NiGeO3 (space group R-3) by r²SCAN+U -> net spin moment 0.00 μB/atom
Sr3SiN3 (space group R-3) by r2SCAN -> net spin moment 0.00 μB/atom
GdYBiSc3O6(O2)3 (space group P1) by r2SCAN (remark: the magnetic order is undecided) -> net spin moment 0.39 μB/atom
Al23VTe12S24 (space group P1) by r2SCAN (remark: the magnetic order is undecided) -> net spin moment 0.03 μB/atom
Hf3Ge (space group I-4) by r2SCAN -> net spin moment 0.00 μB/atom
KSc32As28Te8 (space group P-6m2) by r²SCAN+rVV10 -> net spin moment 0.00 μB/atom
Ca4Ga6O12(O2) (space group R3m) by HSE06 -> net spin moment 0.00 μB/atom
TiVB3 (space group Pmma) by r2SCAN -> net spin moment 0.00 μB/atom
Sc5Zr11HgB30Bi (space group P3m1) by r2SCAN -> net spin moment 0.00 μB/atom
fergusonite LuNbO4 (space group C2/c) by r2SCAN -> net spin moment 0.00 μB/atom
MgHgO2 (space group R-3m) by HSE06 -> net spin moment 0.00 μB/atom
Ba6La6RhPd24Zn8 (space group Pm-3m) by r2SCAN -> net spin moment 0.00 μB/atom